Compound, System, Method, "Mo 3d5/2 binding energy (referenced to the Fermi level, calibrated to one measured line) [eV]", ΔE_B(Mo 3d5/2) relative to the substrate line [eV], Mo 3d5/2 initial-state shift vs. the substrate line [eV], Final-state relaxation term in BE(Mo 3d5/2) − BE(substrate Mo 3d5/2) [eV]
Mo(110) with one threefold-site O atom per two top-layer Mo atoms (2×1 periodicity), "surface Mo atom (bonded to 2 O and 10 Mo, and to O of the adsorbate; 1.1 Å below the adsorbate-free surface's top heavy atom) beside intact adsorbed MeCHO, surface concentration Γ = 0.89 nm⁻²", r2SCAN ΔSCF on r2SCAN+rVV10 geometries, 228.41, 0.51, 0.58, -0.07